Computed values

Compound; Symmetry; Method; Remark; ΔHf [eV atom⁻¹]
Ca₆Se₄S; C2; GGA-PBEsol; -; -1.85
InAl₄AsSb₄; R3m; PET-OMat-S (machine-learned potential); -; -0.16
Au2In; I4/mmm; GGA-PBEsol; -; -0.16
MoZn₂Ga; P4/mmm; RPA@r2SCAN; -; -0.07
Cd₃HgSSe₂Te; Cm; HSE; -; -0.61
Ag₂Cu₄AsPS₈; Pm; r²SCAN; -; -0.31
Cu3In; I4/mmm; optB88-vdW; -; 0.05
Rh₃Ag₂Sb; P-3m1; r²SCAN; -; -0.05
Mg₂BeTe₃; Cc; GGA-PBEsol; -; -0.64
TiPTe; Immm; MS0; -; -0.78
PtNi₂Si₄; R-3m; GGA-PBEsol; -; -0.56
rubidium hexafluoroiridate(V); R-3m; GGA-PBEsol; -; -1.94
La₄NiIn₃; Pmm2; vdW-DF2; -; -0.39
PtTa₂S₄Se₂; C2/m; r2SCAN+D3(BJ); -; -0.98
Sr₂Ir₂AlSi; P4mm; HSE; -; -0.75
Y2CN2O2; P63/mmc; revTPSS; doubtful: it includes the strain energy of another functional's geometry; -2.23
Fr₂AsIBr₄; I4mm; GGA-PBEsol; -; -1.22
Heusler MnPd₂Ge; Fm-3m; optPBE-vdW; -; -0.27
Ca₂La₄Mn₂ON; I4/mmm; GGA-PBEsol; -; -0.61
CaMgCu; I4mm; GGA-PBEsol; -; -0.03
Cd₂SnZn₂Te₅; Imm2; GGA-PBEsol; -; -0.27
Ta₄CuAgAl₆; C2/m; SOGGA; -; -0.18
In₅As₃S₂O; Pmm2; r²SCAN; -; -0.62
Ga₆P₃As₂Sb; Pmm2; r2SCAN+D3(BJ); -; -0.41
Ti₃Ir₂Ga₃; P-62m; r²SCAN; -; -0.72
Au3Tl2InO6; C2/m; MACE-MPA-0 (machine-learned potential); -; -0.74
MgAg₂SiSe₄; I-4; HSE; -; -0.65
Au₃Zn; Pm-3m; GGA-PBEsol; -; -0.13
BaSrSnTe₃; C2/m; r²SCAN; -; -1.43
HfPt₂Au; P4/mmm; r²SCAN; -; -0.73
Ni₃In₂Bi; P6/mmm; AM05; -; -0.11
TiPtTe4; P-3m1; DFT-LDA; -; -0.56